Compound, Space group, Case, Theory, Remark, Result
AuCu2AsTe4, I-42m, on the lattice of AgCu2AsTe4, PBEsol, -, lowest optical-branch frequency at the BZ center (negative for an imaginary mode) 37.35 cm^-1
PtCo2Si2, "P4/mbm, no. 127", -, MACE-MPA-0 (machine-learned potential), without LO-TO splitting, maximum zone-center phonon frequency (no LO-TO splitting) 391 cm^-1
Na2In3Br4Cl, "C2/m, no. 12", -, BLYP, -, computed energy band gap 2.36 eV
MgHgO2, R-3m, -, WC, -, hole effective mass (harmonic mean over directions) 1.307 mₑ
ZrNiGe, "P4/nmm, no. 129", -, r2SCAN, -, electronic DOS in a window of about ±0.2 eV centered on the Fermi energy 0.487 states/eV per atom; direction-averaged ω_p 2.751 eV; Drude plasma frequency for light polarized in the basal plane 3.072 eV; Drude ħω_p (c-axis component) 1.957 eV; orientationally averaged ρλ figure of merit 19.49 10⁻¹⁶ Ω m²; product of resistivity and electron mean free path in the ab plane 15.30 10⁻¹⁶ Ω m²
NaScBi2O6, "R3, no. 146", +3% biaxial (0001) strain at constant perpendicular cell length, HSE06, -, computed lowest direct bandgap 1.525 eV
Ga5AlP4As2, P3m1, +2% uniaxial strain along [11-20], PBEsol, -, volume per atom 21.5 A^3/atom
AgAsO3, "C2/m, no. 12", -, SevenNet-0 (machine-learned potential), without LO-TO splitting, maximum zone-center phonon frequency (no LO-TO splitting) 693 cm^-1